Simulation summary

hydroxyl-terminated alpha-Al2O3(1-102) with 4.1 terminal and 4.1 bridging OH groups per square nanometer, reacted HCl (split into Cl (on Al) and H (on O)), coverage 0.82 per nm²; r2SCAN on r2SCAN+rVV10 geometries (remark: other products may be lower); shift of the vacuum level by the adsorbate (relative to the adsorbate-free surface) 0.13 eV